When HfNbIn(110) surface in I4mm (17.5 Å film) is calculated with PET-OMAD-S (machine-learned potential), the surface energy is 1.74 J/m².
We ran HSE on Hf6In2S(111) surface in Fm-3m (5.3 Å film) (remark: doubtful: it includes the strain energy of another functional's geometry) and found that its surface energy is 1.96 J/m².
We ran PET-OMat-S (machine-learned potential) on the (10-10) surface of Sc4Zn3Si in R-3m (4.0 Å film) and found that its surface energy is 1.26 J/m².
When Y2OS2(001) surface in P2_1/c (10.1 Å film) is calculated with r²SCAN+rVV10, the surface energy is 1.05 J/m².
We ran r²SCAN on TaWMo2(110) surface in P4/mmm (6.7 Å film) and found that its surface energy is 3.27 J/m².
We ran r²SCAN+SOC on MgLaAgIn(110) surface in F-43m (10.3 Å film) and found that its surface energy is 0.86 J/m².
When Ga2AlB2As5(11-20) surface in R3m (3.7 Å film) is calculated with GAM (remark: doubtful: it includes the strain energy of another functional's geometry), the surface energy is 0.21 J/m².
When the (110) surface of Mn2AlSi in P4/mmm (4.1 Å film) is calculated with HISS (remark: doubtful: it includes the strain energy of another functional's geometry), the surface energy is 0.07 J/m².
When V3Ni2(110) surface in I4/mmm (5.3 Å film) is calculated with GGA-PBEsol, the surface energy is 2.98 J/m².
When the (110) surface of FePt4Ni4 in I4/mmm (11.1 Å film) is calculated with WC (remark: doubtful: it includes the strain energy of another functional's geometry), the surface energy is 2.35 J/m².
We ran MACE-MPA-0 (machine-learned potential) on the (001) surface of Ti5Ru6As in Immm (12.9 Å film) and found that its surface energy is 2.37 J/m².
We ran r²SCAN on FeCoNi3(100) surface in I4mm (6.1 Å film) and found that its surface energy is 2.52 J/m².
When the (100) surface of LaIr2In2 in I4/mmm (6.4 Å film) is calculated with GGA-PBEsol, the surface energy is 1.23 J/m².
When the (100) surface of Cd6S5Te in C2 (6.3 Å film) is calculated with WC (remark: doubtful: it includes the strain energy of another functional's geometry), the surface energy is 0.50 J/m².
We ran HISS on the (11-20) surface of CsYMnBr6 in P312 (10.5 Å film) (remark: doubtful: it includes the strain energy of another functional's geometry) and found that its surface energy is 0.18 J/m².
When Ta3NbV(100) surface in C2/m (13.2 Å film) is calculated with DFT-LDA (remark: doubtful: it includes the strain energy of another functional's geometry), the surface energy is 3.10 J/m².
When Cd4ZnTe5(010) surface in Cm (4.5 Å film) is calculated with N12 (remark: doubtful: it includes the strain energy of another functional's geometry), the surface energy is 0.13 J/m².
We ran DFT-LDA on the (010) surface of CdZn3S2Se2 in Cm (4.0 Å film) (remark: doubtful: it includes the strain energy of another functional's geometry) and found that its surface energy is 0.53 J/m².
We ran GGA-PBEsol on HfIn2(001) surface in I4_1/amd (13.4 Å film) and found that its surface energy is 1.30 J/m².
We ran GGA-PBEsol on Ag7Cu2(10-11) surface in R-3 (8.3 Å film) and found that its surface energy is 1.26 J/m².
We ran GGA-PBEsol on SnHg3Se4(110) surface in Pmn2_1 (11.4 Å film) and found that its surface energy is 0.10 J/m².
We ran BEEF-vdW on the (0001) surface of FeCo4 in R-3m (4.0 Å film) (remark: doubtful: it includes the strain energy of another functional's geometry) and found that its surface energy is 2.57 J/m².
When Ni6SbTe2(100) surface in I4mm (7.5 Å film) is calculated with HSE12 (remark: doubtful: it includes the strain energy of another functional's geometry), the surface energy is 1.09 J/m².
When SnTe5(100) surface in P2/m (5.5 Å film) is calculated with HSE (remark: doubtful: it includes the strain energy of another functional's geometry), the surface energy is 0.21 J/m².